Computed values

Within r²SCAN, elpasolite Cs₂NaBiF₆ (Fm-3m) is found to have a band-gap shift per unit pressure of -5.2 meV/GPa, a calculated volumetric deformation potential of the energy gap of 0.19 eV, a calculated logarithmic volume derivative of the minimum direct bandgap of -1.53 eV and a bulk modulus of elasticity of 36.9 GPa. BaSr2ZnO4 (Cmcm) was studied in r²SCAN, where its band-gap shift per unit pressure equals 41.5 meV/GPa, its calculated volumetric deformation potential of the energy gap equals -3.74 eV, its calculated logarithmic volume derivative of the minimum direct bandgap equals -4.38 eV and its bulk modulus of elasticity equals 90.1 GPa.